Simulation summary

Task: estimate the transition-state theory on rev-vdW-DF2//r2SCAN+rVV10 result for the reaction [C4H9O3P]H* + MoCl5 → [C4H9O3P]MoCl4* + HCl at a full inhibitor layer of butylphosphonic acid (bound by BuPO3H2 + OH* → PC4H10O3* + H2O; 3.4 per nm²) on amorphous SiO2 with 4.1 OH/nm² (1.45 nm² cell, gas at 10 Pa) (remark: not checked against measurements; an unconfirmed saddle; one patch of a glass that a learned potential made; the slab has a lower form; with estimated vibrations).
Answer: Arrhenius activation energy of the reaction from the adsorbed state at 400 °C 0.52 eV, log10 of the surface reaction rate constant relative to the adsorbed state, k in s⁻¹, T = 400 °C 8.3 and base-10 logarithm of the reactive sticking coefficient, 400 °C -5.4